Computed values

1. CuCaH₃ in Pm3̄m, no. 221: LDA energy of formation -0.49 eV/atom